Computed values

At the HSE06 level, Al on Zr's site next to N on O's site in monoclinic ZrO2 [P21/c] (charge +1, spin 1/2, on the O site with 3 Zr at a mean 2.09 Å, about C1 symmetry, nucleus: N with 1 O at 1.39 Å, 1 Al at 1.93 Å and 1 Zr at 2.24 Å, part of the defect and with the most spin) (remark: this charge is never the stable one) shows a p-orbital spin population in the atom's PAW sphere of 0.535 electrons.
According to HSE06, Cd on Ga's site next to Mn on Ga's site in wurtzite GaN [P63mc] (charge +1, spin 1, about Cs symmetry, nucleus: N with 1 Mn at 1.74 Å, 2 Ga at 2.01 Å and 1 Cd at 2.28 Å, 1.74 Å from the atom with the most spin) has a p-orbital spin population in the atom's PAW sphere of -0.058 electrons.
At the HSE06 level, a substitutional Al impurity at the Si site next to a substitutional Ti impurity at the Hf site in zircon-type HfSiO₄ (charge 0, spin 1/2, about Cs symmetry, nucleus: O with 1 Si at 1.63 Å, 1 Hf at 2.10 Å and 1 Ti at 2.26 Å, 2.7 Å from the atom with the most spin, mean of 2 alike) shows a p-orbital spin population in the atom's PAW sphere of 0.020 electrons.
According to HSE06, a substitutional C impurity at the O site next to a Cu interstitial defect in m-HfO₂ (charge 0, spin 1/2, on the O site with 4 Hf at a mean 2.20 Å, about C1 symmetry, nucleus: O with 4 Hf at 2.11 to 2.27 Å, 2.73 Å from the atom with the most spin) has a p-orbital spin population in the atom's PAW sphere of 0.012 electrons.
At the HSE06 level, a substitutional C impurity at the B site next to a substitutional Si impurity at the B site in hexagonal BN (at the measured lattice, charge +1, spin 1/2, about C1 symmetry, nucleus: N with 2 B at 1.43 to 1.44 Å and 1 Si at 1.68 Å, 1.68 Å from the atom with the most spin) shows a p-orbital spin population in the atom's PAW sphere of 0.045 electrons.
At the HSE06 level, a substitutional Os impurity at the Al site in AlN (charge 0, spin 1/2, about Cs symmetry, nucleus: N with 3 Al at 1.86 to 1.88 Å and 1 Os at 2.00 Å, 2.0 Å from the atom with the most spin) shows a p-orbital spin population in the atom's PAW sphere of 0.015 electrons.
At the HSE06 level, a substitutional C impurity at the Al site next to a substitutional Ga impurity at the Al site in α-Al₂O₃ [R3̄c, no. 167] (charge 0, spin 1/2, about C1 symmetry, nucleus: O with 1 C at 1.39 Å and 3 Al at 1.97 to 2.18 Å, 1.39 Å from the atom with the most spin) (remark: this charge is never the stable one) shows a p-orbital spin population in the atom's PAW sphere of 0.041 electrons.
At the HSE06 level, N on O's site next to interstitial Ga in beta-Ga2O3 [C2/m] (charge +1, spin 1/2, on the O site with 3 Ga at a mean 1.87 Å, about Cs symmetry, nucleus: O with 4 Ga at 1.95 to 2.06 Å, 1.95 Å from the atom with the most spin, mean of 2 alike) (remark: this charge is never the stable one) shows a p-orbital spin population in the atom's PAW sphere of 0.054 electrons.
According to HSE06, P on Si's site next to S on O's site in α-quartz SiO2 [P3221] (charge 0, spin 1/2, about C1 symmetry, nucleus: O with 1 P at 1.59 Å and 1 Si at 1.64 Å, 1.59 Å from the atom with the most spin) (remark: this charge is never the stable one) has a p-orbital spin population in the atom's PAW sphere of 0.007 electrons.
At the HSE06 level, a substitutional W impurity at the Hf site next to a vacancy on the O sublattice in ordered Hf₀.₅Zr₀.₅O₂ [Pc, no. 7] (polar orthorhombic phase, Hf and Zr in alternate (001) planes, charge -1, spin 1/2, on the O site with 1 Hf and 2 Zr at a mean 2.11 Å, about C1 symmetry, nucleus: O with 2 Zr at 2.02 to 2.19 Å and 1 Hf at 2.11 Å, 3.56 Å from the atom with the most spin) (remark: this charge is never the stable one; the ground state is unsure) shows a p-orbital spin population in the atom's PAW sphere of 0.007 electrons.
According to HSE06, a substitutional F impurity at the O site next to a substitutional F impurity at the O site in Si₂N₂O [Cmc2₁, no. 36] (charge -1, spin 1/2, about Cs symmetry, nucleus: N with 3 Si at 1.71 to 1.80 Å, 1.8 Å from the atom with the most spin, mean of 2 alike) (remark: this charge is never the stable one) has a p-orbital spin population in the atom's PAW sphere of 0.025 electrons.
According to HSE06, a substitutional Al impurity at the Ge site next to a substitutional Al impurity at the Ge site in rutile GeO₂ (charge 0, spin 1, about Cs symmetry, nucleus: O with 2 Ge at 1.88 Å and 1 Al at 1.89 Å, 2.65 Å from the atom with the most spin, mean of 2 alike) has a p-orbital spin population in the atom's PAW sphere of 0.044 electrons.
At the HSE06 level, a substitutional Nb impurity at the Sn site next to a substitutional Zn impurity at the Sn site in rutile SnO₂ (charge 0, spin 1/2, about Cs symmetry, nucleus: O with 2 Sn at 2.14 to 2.17 Å and 1 Zn at 2.27 Å, with the most spin) shows a p-orbital spin population in the atom's PAW sphere of 0.727 electrons.
According to HSE06, a substitutional B impurity at the Si site next to a substitutional Ti impurity at the Si site in β-Si₃N₄ (charge 0, spin 1/2, about Cs symmetry, nucleus: N with 1 B at 1.57 Å and 2 Si at 1.73 Å, 2.55 Å from the atom with the most spin, mean of 2 alike) has a p-orbital spin population in the atom's PAW sphere of 0.026 electrons.